LDA run on Zr6N2O (Pnnm, orthorhombic), (001) face, 19.5 Å slab finished: calculated band-gap energy = 0.00 eV
PBEsol+DMFT run on La2FeSnO6 (R-3, rhombohedral), (11-20) face, 11.6 Å slab (remark: not the ground state) finished: highest long-lived on-site d-electron moment in the paramagnetic (PM) phase = 4.690 Bohr magnetons, max. d-shell μ_inst = 4.720 Bohr magnetons
optB88-vdW run on La2NiAl4Ge2 (I4/mmm, tetragonal) finished: DOS within ~0.4 eV of EF = 0.472 states/eV per atom
r2SCAN run on Hf3ZrBi2P2 (P3m1, trigonal) finished: DOS within ~0.4 eV of EF = 0.294 states/eV per atom
TM run on cadmium diphosphide (Pna21, orthorhombic), tungsten dopant on a cadmium site (W_{Cd}), 1/8 substitution (remark: doubtful: it includes the strain energy of another functional's geometry) finished: energy of substitution = 2.78 eV
TASK run on rhombohedral vanadium trioxide, magnesium dopant on a vanadium site (Mg_{V}), 1/16 substitution finished: DOS within ~0.4 eV of EF = 0.534 states/eV per atom, spin polarisation in the vicinity of the Fermi level = 100 %, net spin magnetic moment per cell = 29 Bohr magnetons, highest spin magnetic moment among all atomic sites = 2.066 Bohr magnetons
r2SCAN run on Sr2Mg4SnGe3 (C222) finished: cell parameter a = 6.501 angstrom, b-axis length = 6.532 angstrom, c-axis lattice parameter = 11.49 angstrom
optPBE-vdW run on YbFe2 (P63/mmc, hexagonal), (10-10) face, 8.6 Å slab (remark: doubtful: it includes the strain energy of another functional's geometry) finished: surface energy γ = 1.02 J m-2
HSE06 run on magnesium boronitride (P63/m, hexagonal), neutral boron self-interstitial (B_{i}), pure-element reservoirs, 28-atom supercell finished: formation enthalpy = 4.10 eV
MACE-MPA-0+D3(BJ) (machine-learned potential) run on BaHfS3 (R-3c), neutral Ba vacancy, 30-atom cell, from the pure elements finished: formation enthalpy = 6.97 eV
PBEsol run on Zn3AsCl3 (Pm) finished: calculated widest gap in the density of states around EF = 1.036 eV, calculated gap between the highest occupied and lowest unoccupied levels = 1.036 eV
LDA run on silicon dioxide (Cmc21, orthorhombic), neutral missing oxygen atom (v_{O}) (site 1 of 5), 24-atom simulation cell, O-rich chemical potentials (remark: doubtful: it includes the strain energy of another functional's geometry) finished: formation enthalpy = 5.25 eV
PBEsol run on CaMg6Zn6 (P6/mmm, hexagonal) finished: min. optical phonon freq. at Γ (imag. as negative) = 54.04 cm^-1
r2SCAN run on MgZn2S2Te (P3m1, trigonal), neutral missing magnesium atom (v_{Mg}), 54-atom supercell finished: average displacement of first-nearest-neighbor atoms away from the defect site = -0.041 angstrom, maximum atomic displacement in the host lattice = 0.147 angstrom
HSE06 run on AgZn2GaS4, (100) film, ~11 Å slab cut parallel to {110} of the tetragonal parent structure, with O occupying the outermost S sites finished: ionization potential (IP) = 7.32 eV
PBEsol run on YNbO4 (P2/c), (010) surface, 16.2 Å film finished: calculated minimum direct band gap = 3.205 eV [measured: bulk YNbO4 (C2/c): optical gap = 4.3 eV (luminescence excitation spectrum)]
PET-MAD-S 1.6 (machine-learned potential) run on Sr3InAlSi2 (Imm2) finished: formation energy from the elements = -0.51 eV atom⁻¹
HSE06 run on VMo4 (R-3m, rhombohedral), (0001) face, 8.9 Å slab finished: work function φ = 4.01 eV
HSE06 run on InGa2BAs4 (R3m), (11-20) surface, 9.8 Å film (remark: doubtful: it includes the strain energy of another functional's geometry) finished: surface energy γ = 0.35 J m-2
r2SCAN run on Sn2GeSi (P21/m, monoclinic), (010) face, H-terminated 8.6 Å slab finished: electron affinity = 3.44 eV
r²SCAN+rVV10 run on ScIn2CrS6 (R3, rhombohedral) finished: highest spin magnetic moment among all atomic sites = 2.844 Bohr magnetons
LDA run on Cu3Au-type Ni3In, antimony dopant on an indium site (Sb_{In}), 1/8 substitution (remark: doubtful: the average over energy may be far from the value at the Fermi level itself, and can even change the other way) finished: spin polarisation in the vicinity of the Fermi level = -18.57 %
rev-vdW-DF2 run on Nb3Pd, (010) film, ~9 Å slab cut parallel to the {110} planes of the cubic parent structure finished: DOS within ~0.2 eV of EF = 1.033 states/eV per atom
r²SCAN+rVV10 run on Sc2ZrCo3 (P4/mmm, tetragonal), (110) face, 8.8 Å slab finished: work function φ = 4.17 eV
r2SCAN run on FeGa (R-3m), Cd substituting for Ga (site 1 of 3), 1 in 13 finished: DOS within ~0.4 eV of EF = 0.472 states/eV per atom, spin polarisation in the vicinity of the Fermi level = -59.23 %, net spin magnetic moment per cell = 31.84 Bohr magnetons, highest spin magnetic moment among all atomic sites = 2.780 Bohr magnetons
r2SCAN run on MgLaCu2Ga2 (C2/m), neutral He interstitial, 24-atom cell finished: DOS within ~0.4 eV of EF = 0.458 states/eV per atom
BEEF-vdW run on La10Sn4O3 (I4/mmm, tetragonal), aluminum dopant on a tin site (Al_{Sn}) (9-fold site), 1/8 substitution (remark: doubtful: it includes the strain energy of another functional's geometry) finished: energy of substitution = 1.23 eV
DD-RSH-CAM run on beta-gallium monosulfide, silicon dopant on a sulfur site (Si_{S}), 1/16 substitution finished: calculated gap between the highest occupied and lowest unoccupied levels = 1.135 eV
r2SCAN run on Ba3Nb4O12 (Im-3m), K substituting for Ba, 1 in 6 finished: cell parameter a = 8.078 angstrom, average distance from the impurity site to the 12 nearest atoms = 2.855 angstrom, ΔV_atom/V_atom = -0.955 %
r2SCAN run on FeCo2Ni2 (I4mm, tetragonal) finished: cell volume per atom = 10.9 Å^3/atom
rev-vdW-DF2 run on Sn3SiS6 (R3, rhombohedral) finished: density ρ = 4.086 g cm⁻³, ⟨dNN⟩ = 2.435 angstrom, cell parameter a = 6.421 angstrom, c-axis lattice parameter = 19.69 angstrom, mean separation ⟨d⟩ between silicon and its 3 closest neighbors = 2.321 angstrom, mean separation ⟨d⟩ between tin and its 3 closest neighbors = 2.664 angstrom
r²SCAN+SOC run on MgHf2Ga9 (P4/mmm) finished: DOS within ~0.4 eV of EF = 0.364 states/eV per atom